Simulation summary

Ti5Ru4Rh in P4/mmm, (110) surface, 8.6 Å film by PBEsol -> surface energy per unit area 2.62 J/m²